DFT results

Compound, Space group, System, Theory, Remark, Result
Pt3Ag2 intermetallic, I4/mmm, -, MACE-MPA-0 (machine-learned potential), -, K0 157 GPa
hafnium monoboride, Cmcm, "(001) face, slab thickness = 6.4 Å", GGA-PBEsol, -, electron work function 3.37 eV
NbRhCo4 intermetallic, F-43m, "neutral Rh antisite on the Nb site, 24 atoms per supercell, pure elements as reference", GGA-PBEsol, -, defect formation enthalpy ΔHf 1.66 eV
zirconium titanium carbide (Zr4TiC5), I4/mmm, "(001) face, slab thickness = 11.5 Å", r²SCAN, -, mean density of states in a window of roughly ±0.2 eV centred on EF 0.141 states/eV per atom
SrGaN, P4/nmm, "(100) surface, 3.8 Å film", GGA-PBEsol, -, conduction band minimum below the vacuum level 1.66 eV
BiSbSeTe2, -, "Br replacing Te (next to 3 Bi) in a sheet, 25% Br doping", HSE, -, theoretical largest eigenvalue gap in the neighborhood of the Fermi level 0.628 eV; theoretical gap between the highest occupied and lowest unoccupied levels 0.000 eV
lanthanum tantalate, I4_1/a, "(101) face, slab thickness = 4.9 Å", HSE, doubtful: it includes the strain energy of another functional's geometry, surface energy per unit area 0.80 J/m^2
LaAgInGa intermetallic, F-43m, "(110) face, slab thickness = 5.0 Å", WC, -, VBM depth below vacuum 3.12 eV